Computed values

Task: estimate the DFT (r2SCAN) result for Sc₂I₂Cl (space group #12).
Answer: r2SCAN-calculated gap in the absence of spin-orbit effects 0.63 eV

Q: What does DFT (r2SCAN) give for PtZnBi (space group F-43m)?
A: The density of states at the Fermi level with spin-orbit coupling is 0.31 per eV per atom.

Q: What does DFT (r2SCAN) give for Ba3Mg7Au4 (space group C2/m)?
A: The ρλ along the worst axis is 29.9 ×10⁻¹⁶ Ω m².

Task: estimate the r2SCAN+rVV10 result for orthorhombic PbCsBr₃.
Answer: calculated minimum direct band gap with spin-orbit coupling 1.24 eV

Task: estimate the DFT (r2SCAN) result for YPd6Au2 (space group P42/mnm).
Answer: atomic volume 16.5 Å^3/atom

Q: What does r2SCAN with spin–orbit coupling give for K₂Ge₂Se₅ (space group #11)?
A: The valence-band spin splitting Δv is 0.00 meV, the VB spin-splitting coefficient α is 0.00 eV Å, the conduction-band spin splitting Δc is 0.00 meV and the k-linear conduction-band spin-splitting coefficient is 0.00 eV Å.

Task: estimate the r2SCAN+rVV10 result for ZnGaAlTe2Se2 (space group P1).
Answer: number of electrons in occupied 3d states per Zn atom 10, zinc 3d band centre (filled states only, valence band top at zero) -6.77 eV, number of electrons in occupied 4s states per Ga atom 1.1, gallium 4s band centre (filled states only, valence band top at zero) -7.05 eV, number of electrons in occupied 4p states per Ga atom 1.8 and number of electrons in occupied 3p states per Al atom 1.8

Task: estimate the DFT (r2SCAN) result for Zn₂PdTi₃ (space group #99).
Answer: reflectance at 450 nm 48 %, reflectance at 550 nm 59 %, reflectance at 633 nm 58 % and reflectance at 650 nm 57 %